Calculated properties

Y2Re3Ir (R-3m), (0001) surface; DFT (r2SCAN); γ_surf: 2.11 J/m2
AlMgBaLiSiN₄ (I4̄, No. 82); PBEsol, at the ground state's structure; estimated energy separation from the Ce³⁺ 5d state to the conduction band minimum: -0.01 eV
burnt lime (CaO) (P6₃/mmc, No. 194), (101̄2) surface; DFT (r2SCAN); γ_surf: 1.38 J/m2 [measured: CaO (Fm-3m): mean surface energy = 1.37 J/m² (powder, 296 K, surface enthalpy from heat of solution, heat of dissolution)]
Al₂Lu₂C₃ (R3̄m, No. 166); hybrid DFT (HSE06); calculated Eg^dir: 0.78 eV; calculated SOC-corrected band gap: 0.25 eV